Crystal & Space group & System & Method & Remark & Formation energy [eV/atom] & experiment \\
\hline
LaCoGe2Si & I4mm & - & WC & doubtful: it includes the strain energy of another functional's geometry & -0.69 & - \\
Ba$_{2}$MgCu$_{3}$Sb$_{2}$P$_{2}$ & Pm, #6 & 2/2 SL & DFT-LDA & doubtful: it includes the strain energy of another functional's geometry & -0.58 & - \\
CoPdSi$_{2}$ & P2$_{1}$, #4 & - & DFT-LDA & doubtful: it includes the strain energy of another functional's geometry & -0.51 & - \\
HfTiFe$_{8}$Zn$_{2}$ & P$\bar{4}$m2, #115 & 1/1 SL & r2SCAN meta-GGA & doubtful: it includes the strain energy of another functional's geometry & -0.03 & - \\
Ni2TeSe3S3 & P-31m & 2 + 2 superlattice & HSE06 hybrid DFT & doubtful: it includes the strain energy of another functional's geometry & 0.01 & - \\
Sr$_{2}$Pt$_{4}$SnGeSi$_{2}$ & P2$_{1}$/m, #11 & 2/2 SL & PET-MAD-S 1.6 (machine-learned potential) & - & -0.92 & - \\
MgHgCd$_{2}$Se$_{4}$ & I$\bar{4}$, #82 & 1/1 SL & HSE06 hybrid DFT & - & -0.80 & - \\
TiAg3 & Pmmn & - & PET-MAD-S 1.6 (machine-learned potential) & - & 0.09 & - \\
hexagonal Ni$_{3}$Sn & - & - & SCAN & doubtful: it includes the strain energy of another functional's geometry & -0.13 & formation enthalpy -99.6 kJ/mol (LT, 298 K, nominal composition Ni0.74Sn0.26, tin solution calorimetry) \\
SrZnIn$_{2}$Sn & I4mm, #107 & - & GAM & doubtful: it includes the strain energy of another functional's geometry & 0.03 & - \\
AgCuIn$_{2}$ & P$\bar{6}$m2, #187 & - & MACE-MPA-0 (machine-learned potential) & - & 0.09 & - \\
ZrSnS$_{2}$Se$_{2}$ & Cm, #8 & - & HSE06+D3(BJ) & doubtful: it includes the strain energy of another functional's geometry & -1.04 & - \\
Hg$_{2}$MgSSe$_{4}$TeZn$_{3}$ & Cm & 2/2 superlattice & DFT (PBEsol) & - & -0.54 & - \\
Cu$_{4}$Ge$_{2}$Se$_{3}$S$_{3}$ & Pmm2, #25 & 2/2 SL & vdW-DF & doubtful: it includes the strain energy of another functional's geometry & -0.26 & - \\
Sn$_{4}$SSe$_{3}$ & Pm, #6 & - & rVV10 & doubtful: it includes the strain energy of another functional's geometry & -0.48 & - \\
BaCa$_{2}$Zn$_{2}$Cd$_{2}$ & R$\bar{3}$m, #166 & - & HSE06 hybrid DFT & doubtful: it includes the strain energy of another functional's geometry & -0.20 & - \\
La$_{4}$PTeSe$_{2}$ & P2/m, #10 & - & r2SCAN meta-GGA & - & -2.08 & - \\
Sr$_{2}$HgSn & P4/mmm, #123 & - & DFT (PBEsol) & - & -0.64 & - \\
AgInSeS & R3m & 1 + 1 superlattice & WC & - & -0.39 & - \\
Fe$_{6}$Al$_{2}$N & P4/mmm, #123 & - & DFT (PBEsol) & - & -0.30 & - \\
HfTiAs & Cmm2, #35 & 2/2 SL & PET-OMAD-S (machine-learned potential) & - & -0.80 & - \\
MgPd$_{3}$ & Pmmn, #59 & - & LAK & doubtful: it includes the strain energy of another functional's geometry & -0.38 & - \\
Sc$_{4}$AuAg$_{2}$Cd & R$\bar{3}$m, #166 & - & r2SCAN meta-GGA & - & -0.46 & - \\
YSeS & Pmmm, #47 & 1/1 SL & r2SCAN meta-GGA & - & -1.90 & - \\